HSE06 gives a defect pair of a F dopant on an O site and a Sn dopant on a Si site in quartz (SiO<sub>2</sub>) in P3<sub>2</sub>21, no. 154 (charge 0, spin 1/2, about C1 symmetry, nucleus: O with 1 Si at 1.61 Å and 1 Sn at 1.96 Å, 1.96 Å from the atom with the most spin) an integrated p spin density inside the atomic PAW sphere of 0.094 electrons.